Formula  Space group  Case  Method  Remark  Result
Sc3Ni8Sn  Cm  neutral Ni monovacancy (site 1 of 4), 36-atom cell  PBEsol  -  density of states within about 0.4 eV of the Fermi level 0.870 states/eV per atom
Sc8As3SeS4  R-3m  Te substituting for S (site 1 of 2), 1 in 8  PBEsol  -  substitution energy 2.3 eV
gamma-InSe  R3m  sheet, 1 layer  r2SCAN+D3(BJ)  -  cleavage energy 0.3 J/m²
Ba2InTe4  P21/m  (001) face, 9.3 Å film  r2SCAN+SOC  doubtful  work function 3.2 eV
RbNa4I5  C2/m  (010) face, 6.9 Å film  r2SCAN  -  electron affinity 1.9 eV
Zr2In9  P-3m1  -  r2SCAN  -  lattice constant a 6.256 Å; lattice constant c 7.802 Å
Co4In3Sn4Pb  Amm2  -  vdW-DF-cx  -  density of states within about 0.4 eV of the Fermi level 0.791 states/eV per atom
LuSeO3F  P21/m  (010) surface, 13.8 Å film  r2SCAN  -  surface energy 0.5 J/m²